Calculated properties

Task: estimate the DFT (PBEsol) result for the (010) surface of ZnSnAsSb [Cc] (8.6 Å slab).
Answer: CBM depth below vacuum 4.43 eV